Simulation summary

Formula & Space group & System & Theory & Remark & Lowest plasmon energy ħω_p (highest-conductivity or averaged polarization) [eV] \\
\hline
1T-PdSe$_2$ & - & wavelength: 633, thickness: 10 & r²SCAN, for the best-conducting or the mean polarisation & - & 5.71 \\
cubic Zr$_2$CdTe & Fm$\bar{3}$m & - & r²SCAN+rVV10, for the best-conducting or the mean polarisation & - & 16.96 \\
NaTh2Se6 & Pmm2 & - & r²SCAN+rVV10, for the best-conducting or the mean polarisation & above a zero of ε1 at 2.54 eV that is too damped to count & 15.56 \\
CsPt2P2 & I4/mmm & - & r²SCAN, for the best-conducting or the mean polarisation & - & 1.96 \\
Y2SeI2 & P-3m1 & wavelength: 440, thickness: 10 & r²SCAN+rVV10, for the best-conducting or the mean polarisation & - & 16.40 \\
tetragonal Cu$_3$Se$_2$ & P$\bar{4}$2$_1$m & - & r²SCAN, for the best-conducting or the mean polarisation & above a zero of ε1 at 0.50 eV that is too damped to count & 17.67 \\
trigonal Hf$_3$Cd$_2$B$_4$ & P$\bar{3}$m1 & - & r²SCAN+rVV10, for the best-conducting or the mean polarisation & - & 18.50 \\
rhombohedral TlPm$_2$I$_2$ & R$\bar{3}$m & wavelength: 530, thickness: 10 & r²SCAN, for the best-conducting or the mean polarisation & above a zero of ε1 at 0.49 eV that is too damped to count & 14.99 \\
cubic ScTc$_3$C & Pm$\bar{3}$m & wavelength: 450, thickness: 10 & PBEsol, for the best-conducting or the mean polarisation & - & 11.77 \\
monoclinic TiNbSe$_3$S$_3$ & Pm & wavelength: 633, thickness: 10 & r²SCAN, for the best-conducting or the mean polarisation & - & 20.37 \\
hexagonal PdVS$_2$ & P6$_3$/mmc & - & r²SCAN, for the best-conducting or the mean polarisation & - & 7.57 \\
orthorhombic ScPtSn & Pnma & - & r²SCAN, for the best-conducting or the mean polarisation & - & 14.83 \\